Calculated properties

1. trigonal V₂N (No. 162), molybdenum on the vanadium site: RPBE on r²SCAN geometries (remark: not checked against measurements) dissolution energy of Mo with elemental bulk Mo and V as reference states 1.06 eV
2. amorphous In-Zn-O with In:Zn = 1:2, In atom (bonded to 6 O; 3.74 Å from the defect) at an O vacancy holding one H (charge -1; as H on metal; the missing O was bonded to 2 In and 2 Zn; nearest metals Zn at 1.9 Å, In at 2.1 Å, In at 2.3 Å, Zn at 2.7 Å and Zn at 3.2 Å): r²SCAN (remark: such values missed their lab check, which had only other elements; a learned potential made the glass; it may ionize in a larger cell; metals trap two of the electrons, and in HSE06 such forms are almost never as stable as charge +1) ¹¹⁵In NQCC (C_Q) 230 MHz, quadrupolar asymmetry parameter η_Q 0.63
3. Ta2N (P-3m1), free-standing 0.71 nm thick (10-10) film, 8 atomic layers, both faces Ta-terminated and cut 0.89 Å above the next Ta layer: PBEsol on rescaled r²SCAN geometries (remark: functionals differ widely on its moments) highest atom-resolved magnetic moment 0.00 μ_B
4. gas-phase dissociative electron attachment e⁻ + ScCp2(SiH3) → ScCp2⁻ + SiH3: PBE0-D3(BJ)//ωB97X-D3(BJ) (remark: not checked against measurements; a ground state's spin is unsure) thermochemical onset at 0 K 2.34 eV
5. adsorbed Ta(CH₃)(NH) on ε-TaN(101̄1) (N termination): rev-vdW-DF2 shortest Ta–N bond length between adsorbate and surface 2.06 Å, shortest bond between an Ta atom of the adsorbate and an Ta atom of the surface 2.79 Å, shortest N–Ta bond length between adsorbate and surface 2.15 Å, intra-adsorbate Ta–C bond length 2.17 Å, longest C-H bond length in the adsorbate 1.11 Å, intra-adsorbate Ta–N bond length 2.02 Å
6. Mo(110)/w-Al₀.₆₇Sc₀.₃₃N(0001)/Mo(110) capacitor in short circuit, 8 cation planes thick, ordered alloy with zigzag chains of the rarer cation, bcc Mo strained to fit the film, abrupt single-domain model, with 1/3 H added for each outermost cation at its top interface: r²SCAN+rVV10 (remark: not checked against measurements) interface-averaged electron Schottky barrier in the up-polarized state minus that in the down-polarized state -0.01 eV, energy difference between polarization states (up minus down) -0.32 J m-2, voltage on the top electrode that equalizes the depths of the two ferroelectric wells, to first order 0.15 V
7. aqueous cleavage of the Si-O bond of Si(OSi(OH)3)F2-OSi(OH)3 (a cluster model of SiO2) by acid hydrolysis with H3O⁺, 1 M etchant, 3 more waters treated explicitly, associative channel: r²SCAN-D4/SMD//B3LYP-D4 (remark: this method missed its lab check; the change with temperature is unreliable; probably too high, as the hydronium must stay beside the bond) per-bond log10 TST rate (rate in s⁻¹) for 1 M etchant at T = 80 °C 0.6, per-bond log10 TST rate (rate in s⁻¹) for 1 M etchant at T = 160 °C 0.7
8. Mo (Im-3m), cleavage through a sheet of Ag on Mo sites in the (100) plane, 2.52 Ag per nm² or 1 per 4 primitive cells of the plane, neutral cell, cut between atomic planes 1.58 Å apart: r²SCAN (remark: not checked against measurements; r2SCAN probably overstates the clean faces' magnetism) rigid ΔW_sep per Ag atom (doped minus pure crystal) -2.94 eV, maximum traction under rigid separation 36.8 GPa, change in peak cohesive stress (σ_max − σ_max,pure)/σ_max,pure -14.2 %
9. cubic RuSi (No. 221), vacancy-assisted calcium migration, Si-site substitutional–vacancy pair, vacancy also on the Si site: r²SCAN (remark: this method missed its lab check; may not be converged with the cell's size) activation energy of diffusion at a fixed vacancy concentration 2.70 eV
10. Si at the Σ19 (331)[1-10] symmetric tilt grain boundary in fcc Al, substituting for Al, 5.75 solute atoms per nm²: LAK + Landauer transport (remark: the same calculation in r2SCAN missed its lab check on pure metals' clean boundaries; may not be converged) RA_doped − RA_clean 0.014 fΩ m², RA product 0.397 fΩ m², R̄ 34.8 %, area-normalised Landauer conductance, G/A 0.8771 ×10¹⁵ S/m²
11. amorphous Ga-Zn-O with Ga:Zn = 1:2, O atom (neighbours Ga at 1.89 Å (which has 4 O), Ga at 1.92 Å (4 O), Zn at 2.07 Å (4 O), Zn at 2.25 Å (4 O)), quenched sample no. 2, free of defects, convolved with a 1 eV broadening function, energies calibrated on the observed peak of ZnO: r²SCAN with half a core hole (remark: not checked against measurements; a learned potential made the glass) oxygen K-edge photoabsorption cross section at peak 1 of 2 1.35 Mb, absolute height of the 2nd of 2 peaks in the oxygen K-edge absorption spectrum 0.49 Mb
12. otherwise H-covered 4H-SiC(0001), reaction H(g) + NH2* → NH* + H2(g) (abstraction by a radical) at a surface Si atom, a neighbouring Si bears H, 0.98 nm² cell: ωB97M-V//r²SCAN+rVV10 with a CCSD(T) cluster correction (remark: not checked against measurements) reactant adsorption energy (negative if bound) 0.01 eV, energy of reaction between isolated reactants and isolated products 0.43 eV, energy of reaction from isolated reactants to adsorbed products, before any product desorbs 0.38 eV, ΔE_des of the gaseous product 0.05 eV
13. Si-O bond hydrolysis of Si(OH)₃-OH with NH₃ assistance in aqueous medium, 1 M etchant, 3 more waters treated explicitly, associative channel: r²SCAN-D4/SMD//B3LYP-D4 (remark: this method missed its lab check; in ωB97M-V/SMD it lies below a neighboring minimum, so is no barrier from that side) relative Gibbs energy of TS2 (hydrogen transfer, 25 °C, separated reactants as zero) 39.0 kJ mol⁻¹, Gibbs free energy of TS3 (H transfer) relative to the separated reactants at 25 °C 39.3 kJ mol⁻¹
14. C on Si's site near the interface of nitrided SiO2 on the polar faces of 4H-SiC, 3.2 Å into the 4H-SiC from interface 1, the Si face, (0001), of 4H-SiC against nitrided SiO2, at a site bonded to 4 C: HSE06 (remark: one site in one model; this method missed its lab check) thermodynamic charge-state transition energy (0/-1) measured from the valence band top of amorphous SiO₂ 5.26 eV, trap depth below the conduction band of amorphous SiO₂, 0/-1 transition 2.21 eV
15. single F atom inserted into amorphous Ru₃₇Ta₃₇N₂₆, single-cell value, strongest binding site, Ta neighbor distances 2.16/2.19/2.59 Å, w/o ZPE: r²SCAN (remark: not checked against measurements; a most stable site has a host atom moved to another place, and a lower one may have been missed; a learned potential made the glass) absorption energy per atom at the most stable site relative to F₂ gas -3.36 eV
16. hydroxylated (0001) slab of wurtzite ZnO (bridging OH: 5.6 nm⁻²), surface Zn atom (bonded to 3 O, and to Cl of the adsorbate; 1.3 Å below the adsorbate-free surface's top heavy atom) beside intact adsorbed AlCl3, adsorbed at a surface density of 0.92 × 10¹⁴ per cm²: r²SCAN on r²SCAN+rVV10 geometries (remark: the slab has an unscreened polarization field; partly dissociated, with a bond stretched by over 18%; at best metastable, as a reacted form is lower; a bond of the surface opens) ground-state partial charge on Zn from Bader analysis 1.25 e, Bader charge on Zn in the core-hole state, including the charge of the hole 1.82 e